DFT results

1. (101̄1)-oriented Cd₆Ag₈Pd₃Ba₂ surface (R3̄m, #166): RPBE (remark: on (10−11), C next to Pd, O to Ba and Cd) barrier to splitting gaseous CO2 in RPBE 0.81 eV, barrier to splitting adsorbed CO2 in RPBE 1.16 eV, transition-state energy for splitting CO2 in RPBE 0.81 eV
2. Ge2Si5H2 (Aem2): r2SCAN+D4 volume 20.6 Å³/atom